Computed values

r2SCAN ΔSCF on r2SCAN+rVV10 geometries gives a Si atom (in Cl4Si2; bonded to Cl and Si, and to 2 N of the surface) of the adsorbed product of the step N-H* + N-Si(SiCl3)Cl2* → (N)2Si(SiCl3)Cl* + HCl (earlier: Si2Cl6 binds at N-H and loses Cl as HCl; SiCl3 = trichlorosilyl) on β-Si3N4(0001) termination carrying 6.0 NH2 + 6.0 NH per nm² (adsorbate coverage of 0.67 per nm²) (remark: not checked against measurements; the product may have lower forms) a Si 2p3/2 binding energy shift relative to Si bonded to 3 Cl and Si in gas-phase Si2Cl6 of -4.20 eV, an initial-state Si 2p3/2 binding energy shift with respect to Si bound to 3 Cl and another Si in gaseous Si2Cl6 of -3.10 eV and a final-state contribution to the Si 2p3/2 core-level shift relative to Si bonded to 3 Cl and Si in gas-phase Si2Cl6 of -1.10 eV.
PBEsol on r2SCAN+rVV10 geometries predicts that Si in place of Al at the 180° domain wall on (21-30) in wurtzite AlN (an IDB* with a kink every 2½ cells, whose step moves those kinks, charge +1, one defect per 123 Å² of wall) (remark: not checked against measurements; uncorrected for its images' field, which can attract the wall) has a migration barrier for the domain-wall step through the defect, easier direction of 1.562 eV, a migration barrier for the domain-wall step through the defect, harder direction of 1.563 eV, a maximum cumulative energy rise as the domain wall passes the defect, easier direction of 1.566 eV and an overall activation energy for the domain wall to cross the defect, harder direction of 1.630 eV.
ωB97X-D3(BJ) predicts that gaseous BCl(OiPr) (name: chloro(isopropoxo)boron) has a B Hirshfeld charge of 0.11 e, a Cl Hirshfeld charge of -0.09 e, a sum of Hirshfeld atomic charges over the isopropoxido ligand of -0.02 e, a Hirshfeld N_α − N_β for the B atom of 0.74, a Hirshfeld N_α − N_β for the Cl atom of 0.14 and a Hirshfeld spin population summed over the atoms of the isopropoxido ligand of 0.12.
transition-state theory on r2SCAN+rVV10 predicts that MoO2Cl2 adsorbed on a full inhibitor layer of acetylacetone (enol) (bound by Hacac → C5H7O2* + ½ H2; 2.7 per nm²), less one molecule per cell, on clean Cu(111) (cell footprint 1.48 nm²) (remark: not checked against measurements; with estimated vibrations) has an activation energy of non-dissociative desorption at 400 °C (Arrhenius) of 1.89 eV, a log10 of the pre-exponential factor for molecular desorption in s⁻¹ at 400 °C of 17.4, a lg(k_des/s⁻¹), molecular desorption, T = 250 °C of -0.8, a lg(k_des/s⁻¹), molecular desorption, T = 400 °C of 3.3 and a lg(k_des/s⁻¹), molecular desorption, T = 550 °C of 5.9.